Sr2TiIrO6 in #127
functional: DFT (r2SCAN)
remark: doubtful: the average over energy may be far from the value at the Fermi level itself, and can even change the other way
average DOS within approximately ±0.4 eV of the Fermi level: 0.321 states/eV per atom

Al4Te2SeS in P3m1
functional: PBE+D3(BJ)
hole effective mass mh* harmonically averaged over directions: 0.369 m₀
isotropic shear modulus μ (Hill approximation): 17.49 GPa
Hill-averaged Young's modulus: 43.74 GPa
single-crystal elastic constant C11: 83.63 GPa
single-crystal elastic constant C12: 22.71 GPa